{"formula": "F at the coincidence interface of Cu(001) with TiN(001)", "case": "most stable site, one solute atom per 0.83 nm², matched at 13:9 surface cells, rotated by 33.7°, TiN strained by 1.5% and 1.5%", "xc": "r²SCAN", "remark": "an idealized interface, with no sites tried inside the TiN", "distance from the F solute to the nearest Ti atom [Å]": 1.95, "distance from the F solute to the nearest Cu atom [Å]": 2.25, "Bader partial charge of the F impurity atom [e]": -0.79, "fluorine solute atomic volume from Voronoi analysis [Å3]": 12.9}